Formula & Symmetry & System & Method & N(E) within ~0.4 eV of E$_F$ [states/eV per atom] \\
\hline
rhombohedral AlCuAg$_2$Sc$_4$ & R-3m & neutral antisite Cu on the Al sublattice, 32-atom cell & WC & 0.930 \\